Calculated properties

formula & symmetry & case & method & remark & electron affinity [eV] \\
\hline
(100) FrAsSe$_{3}$ surface & P2$_{1}$ & 4.9 Å slab & r2SCAN & - & 3.60 \\
(110) chalcopyrite CuBSe$_{2}$ surface & - & 9.3 Å slab & PBEsol & - & 4.04 \\
HfZrO4 & I41/amd & (110) surface, 3.6 Å film & PBEsol & - & 2.43 \\
(100) La$_{5}$PAs$_{4}$ surface & Immm & 8.6 Å slab & PBEsol & - & 3.28 \\
PtSSe & - & isolated sheet & HSE12s+SOC & doubtful & 4.21 \\
CsPbCl2Br & P4/mbm & (100) surface, 7.7 Å film & r2SCAN & - & 2.97 \\
(100) Cd$_{4}$AsSe$_{2}$I surface & I-42m & 15.6 Å slab & optPBE-vdW & - & 4.37 \\
(100) Mg$_{2}$SnSiAs$_{4}$ surface & I-4 & 15.0 Å slab & r2SCAN & - & 3.66 \\